Computed values

According to GGA-PBEsol, migration of the Re_Au–V_Au pair in Au (path: the lowest for long-range travel) (remark: it may have changed its form; this method missed its lab check) has a migration energy at -2% biaxial strain in the (111) plane for the most favorable orientation of 1.813 eV.